Calculated properties

According to DFT-PBEsol, ZnAg2 [I4/mmm] has a DOS within ~0.2 eV of EF of 0.283 states/eV per atom and an average band velocity magnitude at EF of 11.44 10⁵ m/s.

At the r²SCAN+D3(BJ) level, ScLuS2Br2 [Pmm2] shows a unit-cell parameter a of 3.840 angstrom, a unit cell dimension b of 5.177 angstrom, a c lattice constant of 8.009 angstrom, a ρ of 4.630 g cm⁻³, a mean NN distance of 2.632 angstrom and a mean interatomic distance between bromine and its 2 nearest neighbouring atoms of 2.698 angstrom.

At the AM05 level, Hf2BSe [R3m] shows a DOS within ~0.2 eV of EF of 0.411 states/eV per atom and an average band velocity magnitude at EF of 4.361 10⁵ m/s.

According to DFT-r2SCAN, CuIrRuNb [Pmmm] has a ρ of 13.18 g cm⁻³, a mean NN distance of 2.666 angstrom, a unit-cell parameter a of 3.618 angstrom, a unit cell dimension b of 3.916 angstrom, a c lattice constant of 3.998 angstrom and an average distance from the Cu site to its 12 nearest neighbors of 2.720 angstrom.